Calculated properties

trigonal H₂Ca₂O₃ in P-3m1 was studied in r²SCAN+rVV10, where its onset of strong absorption (10 per μm) equals 5.601 eV, its reflectance at 589 nm equals 7.167 %, its refractive index at 589 nm equals 1.731, its extinction coefficient at 589 nm equals 0.000, its refractive index at 193 nm equals 1.902 and its extinction coefficient at 193 nm equals 0.444.